Simulation summary

According to DFT-LDA, Cs4SnGeICl11 (Cm) has a hole mass (harmonic mean over directions) of 1.311 m_e.